Calculated properties

amorphous InGaZnO4 bearing 6.9 OH groups per square nanometer, C atom (bonded to 2 F, and to O and Ga of the surface) of intact adsorbed CF2, surface concentration Γ = 0.86 nm⁻² by PBEsol ΔSCF on r²SCAN+rVV10 geometries (remark: its lab check passed, but had no case like this; one small patch, and a learned potential made the glass; the surface is metastable, as it has a lower form; a bond of the surface opens) => C 1s binding energy (referenced to the vacuum level of the adsorbate-free surface, calibrated to one measured line) 294.18 eV
(101) face of alpha-cristobalite SiO2 carrying 4.9 hydroxyls per square nanometre as single silanols, N atom (in C12H31MoN4; bonded to 2 C and Mo; N-C 1.45 Å, N-Mo 1.97 Å) of the adsorbed product of the step O-H* + Mo(NtBu)2(NMe2)2 → O-Mo(NtBu)(NHtBu)(NMe2)2*, surface concentration Γ = 0.61 nm⁻² by HSE06 ΔSCF on r²SCAN+rVV10 geometries (remark: not checked against measurements; the product may have lower forms) => core-level N 1s binding-energy shift (relative to N bonded to 2 C and Mo in gaseous Mo(NtBu)2(NMe2)2) 0.35 eV
Cu [Fm-3m, No. 225], suspended (111)-oriented film, 0.62 nm in thickness,, 3 atomic planes, ordered array of 9 Cl adatoms per nm² on the upper surface by r2SCAN => maximum atomic magnetic moment 0.00 μ_B
amorphous In-Ga-Zn-O (In:Ga:Zn = 2:1:2), O atom (bonded to 1 In, 1 Ga and 1 Zn at 1.88 to 2.09 Å), quenched structure 2, no defects by r²SCAN with semicore states (remark: such values missed their lab check; a learned potential made the glass) => C_Q (e²qQ/h) of ¹⁷O 4.69 MHz